Calculated properties

crystal	symmetry	theory	result
Ta10Ga6B	P-31m	r²SCAN	closest Ta–B contact distance 2.31 Å; first-neighbor distance r(Ta–Ta) 2.64 Å; closest Ta–Ga contact distance 2.68 Å
Ca₂AgAl	P2₁/m	r²SCAN	Re(ε) at 633 nm -10; dielectric loss factor ε″ at 633 nm wavelength 9.6
V₅Mn	C2/m	r²SCAN	average Bader volume per V atom 12.4 Å3; average Bader volume per Mn atom 14.9 Å3
CeHSe	P63/mmc	r²SCAN	band center ε_4p − E_VBM of occupied Se states -3.23 eV
Ba₃Pd₄Ag₂	C2/m	r²SCAN	average net Bader charge per Ba atom 1.30 e; average net Bader charge per Pd atom -0.75 e; average net Bader charge per Ag atom -0.44 e
Ti₂ON₂	P1	r²SCAN	closest Ti–N contact distance 1.93 Å; closest Ti–O contact distance 2.00 Å
La₅Pt₂	C2/c	r²SCAN	average net Bader charge per La atom 0.89 e; average net Bader charge per Pt atom -2.22 e
SrYNi₂Ge₄	Amm2	r²SCAN	position of the reflectivity dip 460 nm; reflectance R(λ_dip) 40 %
IrInGa	P-62m	r²SCAN	average net Bader charge per Ir atom -1.30 e; average net Bader charge per In atom 0.76 e; average net Bader charge per Ga atom 0.54 e
C₂₂H₂₃ClN₂O₃	P1	r²SCAN+rVV10	E above hull 267 meV/atom; atomisation energy per atom 4.86 eV per atom; D_calc 1.48 g/cm^3
Sc3SiTe2	C2/m	r²SCAN	ε2 at 0.5 eV excluding the intraband (Drude) term 0.85; ε2 at 0.75 eV excluding the intraband (Drude) term 1.1; ε2 at 1 eV excluding the intraband (Drude) term 3.5; ε2 at 1.25 eV excluding the intraband (Drude) term 9.0; ε2 at 1.5 eV excluding the intraband (Drude) term 12; ε2 at 2 eV excluding the intraband (Drude) term 12
GaAlN2	I-42d	r²SCAN	electron DOS mass mde 0.26 m₀; conduction-band effective DOS at room temperature 3.3e+18 cm⁻³; energy separation between the two lowest conduction bands 0.40 eV; effective mass of a hole (m*h) 1.2 m₀; hole density-of-states effective mass 2.7 m₀; effective density of states for holes at room temperature 1.1e+20 cm⁻³
Sr2TiPt4Ga3	P-4m2	r²SCAN	density of states at the Fermi level 0.42 per eV per atom
LaPtAuCd₂	I4mm	r²SCAN	atomic volume 23 Å^3/atom
ordered FeAs₀.₅P₀.₅	Pmc2₁	r²SCAN	elastic shear modulus 110 GPa; Young's modulus of elasticity 252 GPa; ν 0.15; D_calc 7.14 g/cm^3; bulk modulus 118 GPa; A^U 0.20
SrAu₆Si₂	P4/mmm	r²SCAN	Drude plasma energy ħΩ_p 5.21 eV; RMS Fermi velocity 8.49 ×10⁵ m/s; ρλ 16.2 ×10⁻¹⁶ Ω m²; lowest Drude plasma frequency 4.04 eV; maximum plasma energy ħω_p 5.71 eV; ρ0λ along the best axis 13.9 ×10⁻¹⁶ Ω m²